formula & system & theory & remark & ΔE$_{B}$(Ti 2p3/2) relative to the substrate line [eV] \\
\hline
bare TiN (100) substrate & surface Ti atom (bonded to H and 5 N; 0.1 Å below the adsorbate-free surface's top heavy atom; one of 4 alike) beside reacted trisilylamine (rearranged), coverage 0.86 per nm² & RPBE ΔSCF on r2SCAN+rVV10 geometries & its lab check passed, but had no case like this; other products may be lower & -0.03 \\